{"compound": "TiZrSnS6", "space_group": "Cm", "method": "DFT-LDA", "remark": "doubtful: it includes the strain energy of another functional's geometry", "formation energy from the elements [eV atom⁻¹]": -1.2}
{"compound": "VNbHfSrO₈", "space_group": "Cm, monoclinic", "method": "HSE12s+SOC", "hole conductivity effective mass (directional harmonic mean) [m0]": 2.285, "Hill-averaged shear modulus GH [GPa]": 30.87, "Young's modulus E in the Hill approximation [GPa]": 78.72, "Γ-point frequency of the computational cell's topmost phonon branch [cm-1]": 1015, "SrHfV₂O₈–SrHfNb₂O₈ mixing energy (C2/m endmembers as reference) [meV atom⁻¹]": 6.257, "ν_VRH": 0.275}
{"compound": "ordered Hf₀.₅Ti₀.₅PdW", "space_group": "Imm2, orthorhombic", "method": "r2SCAN meta-GGA", "mass density [g cm⁻³]": 13.12, "mean NN distance [angstrom]": 2.681, "lattice constant a [angstrom]": 5.043, "unit-cell parameter b [angstrom]": 5.206, "unit-cell edge length c [angstrom]": 7.783, "average distance from the Pd site to its 6 nearest neighbors [angstrom]": 2.640}
{"compound": "intermetallic Pt₇Ni₂", "space_group": "P3̄1m, trigonal", "system": "2.5 GPa", "method": "r2SCAN meta-GGA", "atomic volume [Å³ per atom]": 14}
{"compound": "intermetallic CrNi₄", "space_group": "I4/m, tetragonal", "method": "WC", "calculated band-gap energy [eV]": 0.0}
{"compound": "alpha-IrV", "space_group": "Cmmm, orthorhombic", "system": "-0.5% axial strain in the [100] direction", "method": "SevenNet-l3i5 (machine-learned potential)", "remark": "doubtful: it relaxed to a cell whose proportions differ from the given one's by over 8%; without LO-TO splitting", "highest Γ-point phonon frequency [cm-1]": 267}
{"compound": "calcium yttrium indium carbide (CaY₂InC)", "space_group": "P4/mmm, tetragonal", "method": "DFT (PBEsol)", "remark": "doubtful", "intraband plasma frequency ωp (E ∥ c) [eV]": 2.221, "c-axis resistivity–mean free path product [10⁻¹⁶ Ω m²]": 24.72}
{"compound": "Sb2OSSe", "space_group": "C2/m", "method": "SevenNet-0+D3(BJ) (machine-learned potential)", "Hill-averaged shear modulus GH [GPa]": 14.24, "Young's modulus E in the Hill approximation [GPa]": 37.17, "ν_VRH": 0.305}
{"compound": "intermetallic Mg₂La₃Ga", "space_group": "Cmmm, orthorhombic", "method": "HISS", "near-Fermi-level density of states (DOS, window half-width ≈ 0.2 eV) [states/eV per atom]": 0.779}
{"compound": "gamma-TaNO", "system": "under biaxial strain of +2.4% in the (100) plane", "method": "PET-OMAD-S (machine-learned potential)", "energy relative to the unstrained structure [meV atom⁻¹]": 16.13, "average in-plane stress (tensile positive) [GPa]": 8.046}
{"compound": "niobium titanium nitride (NbTiN)", "space_group": "P4/nmm, tetragonal", "method": "vdW-DF3-opt2", "near-Fermi-level density of states (DOS, window half-width ≈ 0.2 eV) [states/eV per atom]": 0.389}
{"compound": "barium ruthenium cadmium oxide (Ba₂RuCdO₆)", "space_group": "C2/m, monoclinic", "method": "HSE06 hybrid DFT", "remark": "doubtful: the cell isn't fully relaxed", "net spin moment [μ_B/atom]": 0.2}